DFT results

At the r²SCAN+rVV10 level, the (111) surface plane of Ba2AsF [No. 61] (remark: about 0.5 eV more on a face of like energy) shows an electron affinity χ from a semilocal functional of 0.81 eV and an IE (semilocal DFT) of 2.40 eV.
At the DFT (r2SCAN) level, PdPt2Cu [No. 65] shows a density of 16.21 g/cc, a formation energy with respect to competing phases of 13 meV atom⁻¹, an E_coh per atom of 4.93 eV atom⁻¹ and a DOS at the Fermi level of 0.79 per eV per atom.
At the r²SCAN+rVV10 level, B1 SrS shows a net magnetic moment μ of 0.00 μB/atom.
At the r²SCAN+D4 level, LuCl2 [No. 194] shows an E_f of -2.25 eV atom⁻¹.
According to the study of doping limits (r²SCAN, against HSE06's band edges), CdZnSi2As4 [No. 82] has an n-type pinning energy below the CBM of 0.40 eV and a p-type Fermi-level pinning energy above the valence-band maximum of -0.09 eV.
At the r²SCAN+rVV10 level, Bi2Sc3SbO12 [No. 2] shows a density of 6.52 g/cc, a formation energy with respect to competing phases of 31 meV atom⁻¹ and an E_coh per atom of 5.35 eV atom⁻¹.
According to hybrid DFT (HSE06), InAlS3 [No. 9] has a calculated lowest direct bandgap of 2.82 eV, a density of 3.16 g/cc and a formation energy with respect to competing phases of 35 meV atom⁻¹.
According to hybrid DFT (HSE06), NaPaO3 [No. 161] has a calculated bandgap energy of 5.14 eV.
At the DFT (r2SCAN) level, the (112) surface of ThSiC2 [I-42d] (remark: may be polar) shows an E_surf of 1.54 J/m^2.
At the r²SCAN+rVV10 level, BaYCuTe2Se [No. 63] shows an E_f of -1.61 eV atom⁻¹.
According to DFT (r2SCAN), Th3Zr3CN5 [No. 8] has an atomic volume of 14.6 Å³ per atom.
According to DFT (r2SCAN), Ti7In2B12 [No. 187] has an elongation of the Wulff polyhedron of 1, a flatness of the Wulff polyhedron of 10.25, a surface area fraction of the dominant form on the equilibrium crystal shape of 83 %, a mean specific surface energy of the Wulff polyhedron of 0.75 J/m^2 and a sphericity of the equilibrium crystal shape of 0.44.